Calculated properties

Within hybrid DFT (HSE06), a Ti dopant on a B site (Ti_B) in cubic BAs (neutral, 1 unpaired electron, Ti relaxed off the site, like an interstitial beside a vacancy) (remark: its small supercell probably lowers the symmetry; rough, as its electronic state depends on the k-points) is found to have an on-site IFC of Ti (softest axis) of 16.1 eV/Å², a middle eigenvalue of the on-site force-constant matrix of Ti of 20.1 eV/Å² and an on-site force constant of Ti along the stiffest direction of 22.8 eV/Å².